GaAlO3 (space group R3c), (11-20) surface, 7.4 Å film; HSE06@PBE; ionization energy: 8.4 eV
HfWN2O2 (space group Pc), (010) facet, film thickness 5.0 Å; PET-OMat-S (machine-learned potential); surface energy: 0.5 J/m²
SrC2-I, (110) facet, film thickness 11.6 Å; r²SCAN; surface energy: 0.4 J/m²
HfZr3O8 (space group P-4m2), Nb atom occupying a Zr lattice site (Nb_Zr) (site 2 of 2), on 1 of 12 sublattice sites; MACE-MPA-0 (machine-learned potential); substitution energy: 2.1 eV
Rb2PdAgF6 (space group I4/mmm); PET-MAD-S 1.6 (machine-learned potential) (remark: without LO-TO splitting); highest zone-center phonon: 463 cm⁻¹
Be5Hf (space group P6/mmm), neutral Be vacancy (8-fold site), 54-atom cell, Be-rich; PBE; formation energy: 2.5 eV
Cr5NbC6 (space group Pmmm); PBEsol (remark: doubtful); magnetic moment: 0.4 μB per atom
Zr2As3P (space group Pm), neutral As vacancy (site 4 of 6), 24-atom cell; PBEsol; density of states within about 0.4 eV of the Fermi level: 0.317 states/eV per atom
PtPdNi2SiGe3 (space group Pm); LDA (remark: doubtful: it includes the strain energy of another functional's geometry); energy of mixing from PtPdNi2Si4 and PtPdNi2Ge4 in the Pm structure: 11.31 meV/atom
Fe (space group I4/mmm), with +3% equibiaxial strain applied parallel to (001); r²SCAN; density of states within about 0.4 eV of the Fermi level: 0.716 states/eV per atom; spin polarisation near the Fermi level: -63.35 %; largest spin moment on one atom: 2.722 μB; vs measured: unstrained Fe (γ, Fm-3m): ordered moment 0.7 μB (for Fe, neutron diffraction)
FeB (space group Cmcm), (001) facet, film thickness 5.9 Å; PBE; mean distance to the nearest neighbour: 1.926 Å; distance between the film's outermost nuclei: 4.342 Å; shortest distance between two atoms: 1.774 Å
ZrTiNb (space group P-6m2); LDA (VWN) (remark: doubtful: it includes the strain energy of another functional's geometry); energy of mixing from ZrTi2 and ZrNb2 in the P-6m2 structure: 29.51 meV/atom